Simulation summary

r2SCAN+D4 gives Zn substituting for Al in rhombohedral LaAlO3 (R-3c) (1 in 14) a computed widest band gap in the vicinity of the Fermi level of 4.297 eV and a computed energy of the lowest unoccupied state relative to the highest occupied state of 0.000 eV. As measured, undoped LaAlO3 (perovskite, R-3c) has a band gap of 5.6 eV.
r2SCAN+D3(BJ) predicts that a freestanding sheet of AsSe2 (C2) (1 layer) has an electron affinity (EA) of 3.44 eV.
LDA predicts that the (001) surface of YCuS2 (P2_12_12_1) (18.5 Å film) has an electron affinity (EA) of 4.61 eV.
HSE12 gives a (100) film of FeRh2Ge (about 8 Å thick (on the ordered crystal's own axes), with Ru for the outermost Fe) a density of electronic states g(E) within roughly 0.2 eV on either side of the Fermi level of 0.367 states/eV per atom, a spin polarization around the Fermi energy of -1.20 % and a largest on-site spin moment of 3.661 μ_B.
HSE06 predicts that TaVB3 (Cmcm) has a density of electronic states g(E) within roughly 0.4 eV on either side of the Fermi level of 0.255 states/eV per atom.
PBEsol gives MgMnIn4S8 (R3m) a largest on-site spin moment of 4.101 μ_B.
HSE06 predicts that neutral N in an interstitial position in Co3Cu2 (Cm) (30-atom cell) (remark: doubtful: the run may have ended in a false, metastable or unconverged electronic or spin state) has a density of electronic states g(E) within roughly 0.4 eV on either side of the Fermi level of 0.255 states/eV per atom, a spin polarization around the Fermi energy of -24.54 %, a total spin moment per cell of 34.92 μ_B and a largest on-site spin moment of 2.191 μ_B.
TASK gives a freestanding sheet of ordered MoTeSe0.5S0.5 (remark: doubtful) a VBM depth below vacuum of 5.15 eV.
HSE06+D3(BJ) gives ordered W0.4Mo0.6S1.8Se0.2 (Cm) a computed direct gap Eg,dir of 2.143 eV and a reciprocal of the direction-averaged inverse hole effective mass of 0.667 m0.
r2SCAN gives Si substituting for As (site 1 of 2) in Cd2Ge2PAs3 (C2) (1 in 12) an a-axis lattice constant of 12.50 angstrom, a lattice parameter b of 5.976 angstrom, a c lattice constant of 5.886 angstrom, an avg. dopant–NN distance (4 neighbors) of 2.507 angstrom and a relative change in volume per atom of -0.233 %.
HSE06 gives Ba2ZrTaO6 (Fm-3m) a formation energy per atom of -3.17 eV atom⁻¹.
HSE06 gives a neutral C interstitial in ScRh4Ga3 (Pmmm) (32-atom cell, from the pure elements) (remark: doubtful: it includes the strain energy of another functional's geometry) a defect formation enthalpy ΔHf of 3.80 eV.
HSE06 gives Cs2SiH6 (P-3m1) a volume of 16.6 A^3/atom.
LDA gives a neutral Rh vacancy in RhCu5 (R32) (24-atom cell) a density of electronic states g(E) within roughly 0.4 eV on either side of the Fermi level of 0.472 states/eV per atom.
PBEsol gives the (100) surface of TiMnSb (P4/nmm) (10.2 Å film) (remark: doubtful) a work function Φ of 4.04 eV.
r2SCAN+SOC predicts that substitutional Sn on the Sb site in Sr4Bi2Sb (I-42d) (1 in 4) has a density of electronic states g(E) within roughly 0.4 eV on either side of the Fermi level of 0.605 states/eV per atom.